DFT results

1. gas-phase dissociation tBuCOOH → (CH3)3CCO + OH, parent molecule: pivalic acid: PBE0-D3(BJ)//ωB97X-D3(BJ) (remark: not checked against measurements) bond dissociation energy at 0 K 4.55 eV
2. vapor-phase elimination of atomic O from InO(OH) to give In(OH): PBE0-D3(BJ)//ωB97X-D3(BJ) (remark: not checked against measurements) bond dissociation energy at 0 K 2.25 eV
3. the gas-phase dissociation PI → P + I: ωB97M-V//ωB97X-D3(BJ) (remark: not checked against measurements) bond dissociation energy at 0 K 2.13 eV
4. the gas-phase dissociation AlFI2 → AlFI + I: ωB97M-V//ωB97X-D3(BJ) (remark: not checked against measurements) bond dissociation energy at 0 K 3.37 eV
5. the gas-phase dissociation SbHBr2 → SbBr2 + H: B2GP-PLYP-D3(BJ)//ωB97X-D3(BJ) (remark: not checked against measurements) bond dissociation energy at 0 K 2.47 eV
6. vapor-phase elimination of atomic F from HfH2F to give HfH2: PBE0-D3(BJ)//ωB97X-D3(BJ) (remark: not checked against measurements; a structure keeps a stray imaginary mode) bond dissociation energy at 0 K 6.99 eV
7. the gas-phase dissociation BMe2(OCH2CF3) → BMe(OCH2CF3) + CH3: ωB97M-V//ωB97X-D3(BJ) (remark: not checked against measurements) bond dissociation energy at 0 K 4.51 eV
8. gas-phase AlCl2(PH3) fragmentation yielding AlCl2 and PH3: CCSD(T)//ωB97X-D3(BJ) (remark: not checked against measurements) bond dissociation energy at 0 K 0.52 eV
9. vapor-phase elimination of atomic F from GeHFCl to give GeHCl: r2SCAN-D4//ωB97X-D3(BJ) (remark: not checked against measurements) bond dissociation energy at 0 K 4.02 eV
10. vapor-phase elimination of atomic Br from LaBr3 to give LaBr2: CCSD(T)//ωB97X-D3(BJ) (remark: not checked against measurements) bond dissociation energy at 0 K 4.65 eV
11. vapor-phase elimination of atomic Cl from HfCl4(OH2) to give HfCl3(OH2): PBE0-D3(BJ)//ωB97X-D3(BJ) (remark: not checked against measurements) bond dissociation energy at 0 K 5.09 eV
12. the gas-phase dissociation SiI(NMe2) → Si(NMe2) + I: CCSD(T)//ωB97X-D3(BJ) (remark: not checked against measurements) bond dissociation energy at 0 K 2.94 eV